| formula | symmetry | case | theory | mean relative phonon linewidth at room temperature (BTE, r2SCAN) [%] | proportion of κL due to wave-like phonon tunnelling at room temperature (Boltzmann equation, r2SCAN) [%] |
|---|---|---|---|---|---|
| Pd6B | C2/c | temperature: 300 | Boltzmann equation in r²SCAN | 2.29 | 12.66 |